First-principles data

DFT (r2SCAN) predicts that CuGe3MgN5 [P21] has a volume per atom of 11.4 Å^3/atom.
r²SCAN+rVV10 predicts that Bi2Sb3P3 [P-1] has a volume per atom of 28.0 Å^3/atom.